Simulation summary

With HSE06@PBE, we obtain for the (001) surface of In2O3 (space group C2/c) (7.9 Å film) an E_vac − E_CBM of 4.8 eV. Measurements on In2O3 (Ia-3) find an electron affinity of 4.5 eV.
With GGA-PBEsol, we obtain for the (100) surface of ZrTiO4 (space group C2/m) (5.1 Å film) an E_vac − E_CBM of 3.6 eV.
With PBEsol+D3(BJ), we obtain for a (0001)-oriented film of SiO₂ (approx. thickness 7 Å, S instead of the outermost O) an E_vac − E_CBM of 4.4 eV.
Calculations on Bi_Se (next to 1 Mo and 2 W) in a sheet of WMoS₂Se₂ (1 out of 12) with r²SCAN+rVV10 (remark: doubtful) yield an E_vac − E_CBM of 5.7 eV.
With r²SCAN, we obtain for a (010) slab of Na₅LiC₆ (space group Imm2, No. 44) (12.1 Å slab) an E_vac − E_CBM of 1.1 eV.
Calculations on a two-dimensional (2D) nanosheet of gamma-ZnCl₂ (1-layer) with PBE+D3(BJ) yield an E_vac − E_CBM of 3.4 eV.
With AM05, we obtain for a (11-20) slab of Li₂NbBiO₆ (space group R-3, No. 148) (10.5 Å slab) an E_vac − E_CBM of 6.3 eV.
Calculations on a (10-10) slab of 2H-InAs (7.4 Å slab) with PBE+D3(BJ) yield an E_vac − E_CBM of 4.0 eV. As measured, InAs (zincblende, F-43m) has an electron affinity of 4.9 eV (298 K).
Calculations on a (11-20) slab of TiSiC₂ (space group P3m1, No. 156) (4.9 Å slab) with r²SCAN yield an E_vac − E_CBM of 3.7 eV.
Calculations on a (110) slab of zinc-blende TiC (8.4 Å slab) with GGA-PBE yield an E_vac − E_CBM of 3.3 eV.
With GGA-PBEsol, we obtain for a (010) slab of Ba₂LaTaO₆ (space group C2/m, No. 12) (12.1 Å slab) an E_vac − E_CBM of 2.5 eV.
With PBE+D3(BJ), we obtain for a two-dimensional (2D) nanosheet of tetradymite-type Sb₂SeTe₂ (2L) an E_vac − E_CBM of 4.3 eV.
Calculations on a (11-20) slab of Be₃ZnS₂Se₂ (space group R3m, No. 160) (5.4 Å slab) with GGA-PBEsol yield an E_vac − E_CBM of 4.3 eV.
With GGA-PBEsol, we obtain for a (010) slab of BeHgZnTe₃ (space group Cm, No. 8) (4.3 Å slab) an E_vac − E_CBM of 3.5 eV.
With GGA-PBE, we obtain for a (11-20) slab of Ag₂ClBr (space group R-3m, No. 166) (6.1 Å slab) an E_vac − E_CBM of 4.8 eV.
Calculations on a (010) slab of MgZnO₂ (space group Cm, No. 8) (8.2 Å slab) with GGA-PBEsol yield an E_vac − E_CBM of 3.7 eV.
With revPBE+D3, we obtain for a two-dimensional (2D) nanosheet of Ga₂SeS (space group P3m1, No. 156) (1-layer) (remark: doubtful) an E_vac − E_CBM of 3.6 eV.
With r²SCAN+D3(BJ)-ATM, we obtain for a two-dimensional (2D) nanosheet of CaBiS₂F (space group P4/nmm, No. 129) (1-layer) an E_vac − E_CBM of 4.0 eV.
Calculations on a (010) slab of gamma-CsPbI₃ (space group Pnma, No. 62) (7.3 Å slab) with GGA-PBE yield an E_vac − E_CBM of 3.4 eV.
With PBE0@PBE, we obtain for a (110) slab of cubic SrF₂ (space group Fm-3m, No. 225) (10.2 Å slab) an E_vac − E_CBM of 0.5 eV.
With GGA-PBE, we obtain for a (100) slab of GaAlTeO₆ (space group P-42₁m, No. 113) (6.9 Å slab) an E_vac − E_CBM of 6.6 eV.
With GGA-PBE, we obtain for a (001) slab of AlN (space group Fm-3m, No. 225) (8.1 Å slab) an E_vac − E_CBM of 1.2 eV. When AlN (wurtzite, P63mc) is measured, the electron affinity is 1.9 eV (298 K).
Calculations on neutral V_H in a sheet of LiOH (24-atom simulation cell) with GGA-PBE (remark: doubtful) yield an E_vac − E_CBM of 4.5 eV.
Calculations on a (100)-oriented film of GaAlN₂ (~10 Å thick ({11-20} of the parent hexagonal lattice)) with GGA-PBEsol yield an E_vac − E_CBM of 3.5 eV.
With HSE, we obtain for a two-dimensional (2D) nanosheet of Ga₆Te₂SSe₃ (remark: doubtful) an E_vac − E_CBM of 3.3 eV.
Calculations on a (110) slab of Pb₂SSe (space group P2/m, No. 10) (7.4 Å slab) with LDA yield an E_vac − E_CBM of 4.4 eV.
With LDA, we obtain for a sheet of α-SnO (space group P4/nmm) (2 layers) an E_vac − E_CBM of 3.9 eV. In experiments on SnO (P4/nmm), the electron affinity is 3.8 eV (printed film about 4 nm thick, UPS).
With HSE, we obtain for a (11-20) slab of In₂GaAsSb₂ (space group P3m1, No. 156) (6.7 Å slab) an E_vac − E_CBM of 4.2 eV.
Calculations on the (100) surface of rutile TiO2 (space group P42/mnm) (9.2 Å film) with LDA yield an E_vac − E_CBM of 5.7 eV. In the lab, TiO2 (rutile, P42/mnm) shows an electron affinity of 4 eV.
Calculations on a two-dimensional (2D) nanosheet of Bi₂BrI₃Cl₂ with GGA-PBEsol (remark: doubtful) yield an E_vac − E_CBM of 4.1 eV.
Calculations on a two-dimensional (2D) nanosheet of Bi₂Te₃ (space group R-3m, No. 166) (1-layer) with PBEsol+D3(BJ) yield an E_vac − E_CBM of 4.2 eV. In the lab, Bi2Te3 (R-3m) shows an electron affinity of 5.2 eV.
With GGA-PBE, we obtain for a (010) slab of lautite (CuAsS) (5.6 Å slab) an E_vac − E_CBM of 3.9 eV.